Calculated properties

* La3LuAu4O4 (I4mm): optPBE-vdW directionally averaged hole effective mass (harmonic mean) 0.395 mₑ